Hf₃TiC₂N₂ [Pmm2]
functional: optB88-vdW
calculated band gap: 0.00 eV

Li₂BaSiO₄ [I-42m]
functional: SevenNet-l3i5 (machine-learned potential)
formation energy: -2.60 eV per atom

CrB-type NbB
functional: optB86b-vdW
density of states within about 0.2 eV of the Fermi level: 0.238 states/eV per atom
mean Fermi velocity: 5.948 10⁵ m/s

YLuCu₂Te₄ [P2/m]
functional: optPBE-vdW
volume: 28.4 Å³ per atom

KMgCuS₂ [P2/c]
functional: DFT-r2SCAN
remark: without LO-TO splitting
highest zone-center phonon: 415 cm⁻¹

Y6CN2O3 [C2/m]
functional: DFT-r2SCAN
density of states within about 0.4 eV of the Fermi level: 0.197 states/eV per atom
highest zone-centre vibration of the computed cell: 534.6 cm⁻¹
energy of mixing from Y2NO and Y2CO in the R-3m structure: -31.94 meV/atom

Mg₂SiO₄ [P-3m1], +2.4% axial strain along [1-100] at fixed cross-section
functional: DFT-r2SCAN
mean distance to the nearest neighbour: 1.774 Å
shortest distance from O to its first shell of neighbours: 1.618 Å
longest distance from O to its first shell of neighbours: 1.657 Å

MgCd5Te6 [P3m1]
functional: DFT-r2SCAN
lattice constant a: 4.624 Å
lattice constant c: 22.71 Å
density: 5.339 g/cm³
mean distance to the nearest neighbour: 2.830 Å

GaAl₃Sb₃As [Pmm2], (100) in-plane biaxial strain of -1.5%
functional: revTPSS
calculated band gap: 0.54 eV

Sc3HfZr2P6 [C2/m]
functional: HSEsol
density of states within about 0.4 eV of the Fermi level: 0.296 states/eV per atom

rock-salt InTe
functional: DFT-PBEsol
remark: without LO-TO splitting
highest zone-center phonon: 89 cm⁻¹

LuGaB₂O₆ [R-3]
functional: DFT (LDA)
volume: 9.7 Å³ per atom